At the r2SCAN level, Ti₆FeZn (I4/mmm) shows a reflectivity at 450 nm of 53 %, a reflectivity at 550 nm of 53 %, a reflectivity at 633 nm of 55 % and a reflectivity at 650 nm of 55 %.
According to r2SCAN, BaMg₂Ga₆ (Immm) has a magnitude of C_Q(Mg) of 4.24 MHz and a highest ν_NQR(Mg) of 1.26 MHz.
At the r²SCAN+rVV10 level, RbKSbF5 (Cmcm) shows a DOS effective mass m_d* of the conduction band of 2.0 m_e, an effective conduction band density of states (300 K) of 6.9e+19 per cm³, a gap to the next-higher conduction band of 0.17 eV, a hole mass of 11 m_e, a hole DOS mass m_dh of 13 m_e and a valence-band effective DOS at room temperature of 1.1e+21 per cm³.
At the r²SCAN+rVV10 level, C₈H₈Ag₂N₄O₅S (P-1) shows an electron effective mass of 7.80 m_e.
At the r2SCAN level, Ti₅Si₃O (P6₃/mcm) shows an interband contribution to ε_2 at 0.5 eV of 65, an interband contribution to ε_2 at 0.75 eV of 41, an interband contribution to ε_2 at 1 eV of 27, an interband contribution to ε_2 at 1.25 eV of 25, an interband contribution to ε_2 at 1.5 eV of 24 and an interband contribution to ε_2 at 2 eV of 20.
According to r2SCAN, YPt₃B (P4mm) has a ⟨V_Bader⟩(Y) of 13.4 Å^3, a ⟨V_Bader⟩(Pt) of 19.7 Å^3 and a ⟨V_Bader⟩(B) of 6.6 Å^3.
According to r2SCAN, MnCoGe (P-62m) has a real part ε_1 of the complex permittivity for 633 nm light of 8.7 and an imaginary part of the dielectric constant at a wavelength of 633 nm of 28.
According to r2SCAN, MnFe₆B₂ (Immm) has an average partial charge on manganese by Bader partitioning of 0.22 e, an average partial charge on iron by Bader partitioning of 0.22 e and an average partial charge on boron by Bader partitioning of -0.78 e.